{"formula": "Ge9As", "sg": "R3m", "xc": "r2SCAN+rVV10", "magnetic moment [Bohr magnetons per atom]": 0.00}
{"formula": "V7(BO3)8", "sg": "R-3", "xc": "r2SCAN+U", "magnetic moment [Bohr magnetons per atom]": 0.28}
{"formula": "Fe4CoSb4", "sg": "I4/m", "xc": "r2SCAN", "magnetic moment [Bohr magnetons per atom]": 1.31}
{"formula": "Cu5Al5SiO12", "sg": "Pm", "xc": "r2SCAN+U+rVV10", "magnetic moment [Bohr magnetons per atom]": 0.00}
{"formula": "RbBaBiF6", "sg": "Cm", "xc": "r2SCAN+U", "magnetic moment [Bohr magnetons per atom]": 0.00}
{"formula": "GeWO4", "sg": "Pnna", "xc": "r2SCAN", "magnetic moment [Bohr magnetons per atom]": 0.00}
{"formula": "CsCo24Ge26", "sg": "P6/mmm", "xc": "r2SCAN", "magnetic moment [Bohr magnetons per atom]": 0.00}
{"formula": "La6Sc4Al5BO24", "sg": "I-4c2", "xc": "HSE06", "magnetic moment [Bohr magnetons per atom]": 0.00}
{"formula": "LiBiCl4", "sg": "P2_1/c", "xc": "r2SCAN", "magnetic moment [Bohr magnetons per atom]": 0.00}
{"formula": "Cs2PtGe2", "sg": "Cmcm", "xc": "r2SCAN+rVV10", "magnetic moment [Bohr magnetons per atom]": 0.00}
{"formula": "Bi2Ge2S5", "sg": "P-3m1", "xc": "r2SCAN+rVV10", "magnetic moment [Bohr magnetons per atom]": 0.00}
{"formula": "La2GaSe", "sg": "Cmcm", "xc": "PBEsol", "magnetic moment [Bohr magnetons per atom]": 0.00}